DFT results

Within PBEsol on rescaled r2SCAN geometries, interstitial P in TaSi2 (P6222) (most stable site, P next to 4 Si and 4 Ta, P taken from PH3 with release of H2) (remark: not checked against measurements) is found to have a solution energy (without zero-point energy) of 3.89 eV and a solution energy (with zero-point energy from r2SCAN) of 3.72 eV.

an extra Rh atom in amorphous Ta2O5 (charge 0, mean over cells' lowest sites) was studied in PBEsol on r2SCAN geometries (remark: not checked against measurements; a learned potential made the glass), where its solution energy (against bulk Rh) equals 2.62 eV and its solution energy (against a free Rh atom) equals -4.05 eV.